First-principles data

| compound | symmetry | system | functional | average bond length from Al to its 6 closest atoms [angstrom] |
|---|---|---|---|---|
| AlInGa2Sb4 | P222, orthorhombic | superlattice with a 1 + 1 repeat | DFT-r2SCAN | 2.948 |
| ScAlN2 | C2/m, monoclinic | - | DFT-PBEsol | 2.109 |